Calculated properties

Formula  Method  Result
tetragonal Sn (100)/tetragonal AlInAs2 (100) [zincblende (110)]  r²SCAN+rVV10  shortest nearest-neighbor distance across the interface 2.74 Å; interface dipole Δ -0.707 eV
cubic LaSn3 (100)/tetragonal Ba3In2O6 (001)  r²SCAN+rVV10  shortest nearest-neighbor distance across the interface 2.24 Å; interface dipole Δ 0.727 eV
tetragonal TiAl (101)/orthorhombic CaNb2O4 (010)  r²SCAN+rVV10  shortest nearest-neighbor distance across the interface 3.04 Å; interface dipole Δ 2.10 eV
Pm-3m CuAu3(100) on P212121 BaSiO3(001)  r²SCAN+rVV10  shortest nearest-neighbor distance across the interface 1.94 Å; interface dipole Δ 1.94 eV
I-42d MgSiAs2(001) on Fd-3m Si(100), fit 3  r²SCAN+rVV10  shortest nearest-neighbor distance across the interface 2.39 Å
Fm-3m LaMg3(110) on P-6m2 InSe(0001), fit 2  r²SCAN+rVV10  shortest nearest-neighbor distance across the interface 2.51 Å; interface dipole Δ -1.58 eV
inverse perovskite Ti3AlN (100)/cubic BaS (100)  r²SCAN+rVV10  shortest nearest-neighbor distance across the interface 2.60 Å; interface dipole Δ 1.78 eV
rhombohedral PdCoO2 (0001)/cubic ZnAl2O4 (111)  r²SCAN+rVV10  shortest nearest-neighbor distance across the interface 2.15 Å
orthorhombic PtGe (101)/orthorhombic Sn2S3 (101)  r²SCAN+rVV10  shortest nearest-neighbor distance across the interface 2.40 Å; interface dipole Δ 0.717 eV
orthorhombic NiSi (001)/tetragonal InGaP2 (100) [zincblende (110)]  r²SCAN+rVV10  shortest nearest-neighbor distance across the interface 2.22 Å; interface dipole Δ -0.242 eV
rhombohedral NdAlO3 (01-12)/anosovite-type Ta3N5 (110)  r²SCAN+rVV10  shortest nearest-neighbor distance across the interface 1.94 Å
hexagonal Dy (10-10)/bixbyite Gd2O3 (110)  r²SCAN+rVV10  shortest nearest-neighbor distance across the interface 2.14 Å; interface dipole Δ 2.27 eV